Computed values

r2SCAN with HSE06's shift predicts that amorphous indium germanium aluminum oxide (In₀.₅₉Ge₀.₃Al₀.₁₁O₁.₆₅) (remark: a learned potential made the glass) has a refractive index at 633 nm of 1.969.

r2SCAN with HSE06's shift gives a-ZTO (Zn:Sn = 53:47) (remark: a learned potential made the glass) a refractive index at 633 nm of 2.074.